When HfCp2Cl2 adsorbed on hydroxylated monoclinic ZrO2(-111), with 4.5 bridging OH per nm² (coverage 0.75 per nm², reacted: split into HfC10H10Cl (on O) and Cl (on Zr), 1 Hf-Cl bond opened) is calculated with HSE06-D3//r2SCAN+rVV10 (remark: not checked against measurements; other products may be lower), the E<sub>ads</sub> for reactive adsorption from the gas phase (negative if exothermic) is -2.23 eV. We ran r2SCAN on P_Ge at the 90° Shockley partial in Ge (Fd-3m, No. 227) (Burgers vector 1/6⟨112⟩, line along ⟨110⟩, glide plane (111), core structure: glide set, with the double-period reconstruction, one defect per 16.1 Å of line) (remark: this method missed its lab check in Si) and found that its binding energy to the dislocation (positive = attractive) at a Fermi level 0.02 eV above the VBM is 0.38 eV and its binding energy to the dislocation (positive = attractive) at a Fermi level 0.24 eV above the VBM is 0.38 eV. We ran ωB97M-V//ωB97X-D3(BJ) on OCH<sub>3</sub>⁻ formation by electron attachment to gas-phase CH<sub>3</sub>OO with loss of a neutral oxygen atom (parent molecule: methylperoxyl radical) (remark: not checked against measurements) and found that its E<sub>th</sub> (thermochemical, 0 K) is 1.16 eV. We ran harmonic transition-state theory on rev-vdW-DF2 on the reaction CCHCHC* + O* → CCHCC* + OH* on W(110) (remark: this method missed its lab check on barriers) and found that its log₁₀(k<sub>1</sub>/s⁻¹), forward step, per site with θ = 1 for each adsorbed reactant, T = 200 °C is -10.2, its log₁₀(k<sub>1</sub>/s⁻¹), forward step, per site with θ = 1 for each adsorbed reactant, T = 300 °C is -6.1, its log₁₀(k<sub>1</sub>/s⁻¹), forward step, per site with θ = 1 for each adsorbed reactant, T = 400 °C is -3.2 and its log10 of the reverse rate constant in s⁻¹ at 300 °C, per site at unit coverages is 4.5. We ran LAK on O vacancy in amorphous Al<sub>2</sub>O<sub>3</sub> stack with Mo(110) electrodes (interface 1, a-Al<sub>2</sub>O<sub>3</sub> side, 5.4 Å from the electrode's surface plane, site bonded to 2 Al, 8.9×10¹³ /cm²) (remark: one site in one model; includes a wider rearrangement of the stack; not checked against measurements) and found that its formation energy at the metal gate Fermi level, chemical potential from O<sub>2</sub> molecules is 4.94 eV, its reaction energy for O scavenging from this site by the electrode, interstitial incorporation in its interior (negative = exothermic) is 4.26 eV and its ΔE for O transfer from this site to the nearest interface (negative = exothermic) is 0.55 eV. We ran RPBE//r2SCAN+rVV10 on the reaction N(surface) + 1/2 O2(g) → O(surface) + 1/2 N2(g) on initially bare cubic TaN(100), after replacing 7.8 N per nm² by O (0.77 nm² cell) (remark: not checked against measurements; a rebuilt layer, which a real surface needn't reach; the starting surface has a lower form) and found that its mean energy change of the reaction on going from zero to this coverage is -2.87 eV. We ran PBE0-D3(BJ)//ωB97X-D3(BJ) on gaseous SiH3Br (name: bromosilane) (remark: not checked against measurements; the ion is at best metastable) and found that its electron affinity E(optimized neutral) − E(optimized anion) is 0.10 eV and its vertical detachment energy (VDE) of the anion is 2.05 eV. When the Σ37 (743)[-111] symmetric tilt grain boundary in CsCl-type RhAl is calculated with r2SCAN + Landauer transport (remark: this method missed its lab check on pure metals' clean boundaries; may depend on the cell's size; may not be converged), the area-specific resistance is 2.88 fΩ m², the electron reflection coefficient R (mean) is 55.1 % and the G/A (Landauer) is 0.1914 ×10¹⁵ S/m². We ran HSE06//r2SCAN+rVV10 on the removal of one surface atom as InF3(g) on structurally rearranged OH-functionalized amorphous InGaZnO<sub>4</sub> surface following OH-to-F ligand exchange at 5.2 nm⁻² (1.16 nm² surface cell) (remark: not checked against measurements; an upper bound; one patch of a glass that a learned potential made) and found that its energy cost of removal at the easiest site found, with any ligands abstracted from the surface is 4.41 eV. When W adatom on a free-standing 1H-WS<sub>2</sub> monolayer with a V_S2 column vacancy (top and bottom S of the same column missing) (initial adsorption site, periodic layer of 79 atoms per supercell) is calculated with r2SCAN+rVV10, the top filled electronic level, measured from the vacuum level on the side where the atom sits is -5.02 eV and the E<sub>LUMO</sub> vs. vacuum level on the side with the atom is -4.23 eV. We ran r2SCAN+rVV10 on one H2 molecule in a-C:H network whose H atomic fraction is 36% (represented by C<sub>96</sub>H<sub>54</sub>) (static geometry at the minimum-energy site of one simulation cell, centre 2.39 Å from the closest atom of the guest-free glass, closest contact H···H = 2.29 Å) (remark: the glass is a bond-switching model) and found that its Bader charge q<sub>mol</sub> of the molecule is 0.00 e, its bond distance within the molecule is 0.745 Å, its max. atomic displ. (host atoms) is 0.06 Å and its distortion energy of the glass matrix is 0.01 eV. When the (111) intrinsic stacking fault in AlAs (F-43m, No. 216) (image separation of 46 Å) is calculated with TASK on r2SCAN geometries (remark: not checked against measurements), the calculated E<sub>g</sub> without the fault is 2.463 eV.